## CuFeTa<sub>4</sub>(110) [#124]
r2SCAN results
vacuum work function: 3.67 eV

## Sc5Si2Te2 [Cmce], (100) surface
r2SCAN results
vacuum work function: 3.77 eV

## La<sub>2</sub>PTe(10-14) [#166]
r2SCAN results
vacuum work function: 2.81 eV

## HfRh3Ge2 [P63/mmc], (11-20) surface
r2SCAN results
vacuum work function: 4.74 eV